{"compound": "O vacancy with added H and F near the interface of orthorhombic Hf0.5Zr0.5O2(100) on amorphous SiO2", "system": "within orthorhombic-phase Hf0.5Zr0.5O2 at a distance of 0.7 Å from interface 1", "method": "DFT (r2SCAN)", "remark": "one site in one model; a lower state of another sort isn't counted; not checked against measurements", "binding energy (positive if bound) relative to a free H atom and a free F atom (charge +2 before and after) [eV]": 8.44, "binding energy (positive if bound) relative to a free H atom and a free F atom (Fermi level at the VBM of orthorhombic Hf0.5Zr0.5O2) [eV]": 8.44, "binding energy (positive if bound) relative to a free H atom and a free F atom (Fermi level at mid-gap of orthorhombic Hf0.5Zr0.5O2) [eV]": 8.44}
{"compound": "vacant O site with H and F introduced, near the interface of amorphous HfO2 on amorphous SiO2", "system": "0.3 Å deep in a-HfO2, measured from interface 1", "method": "HISS", "remark": "one site in one model; a lower structure may be missing; not checked against measurements", "binding energy (positive if bound) relative to a free H atom and a free F atom (charge +2 before and after) [eV]": 7.83, "binding energy (positive if bound) relative to a free H atom and a free F atom (Fermi level at the VBM of amorphous HfO2) [eV]": 7.83, "binding energy (positive if bound) relative to a free H atom and a free F atom (Fermi level at mid-gap of amorphous HfO2) [eV]": 7.83}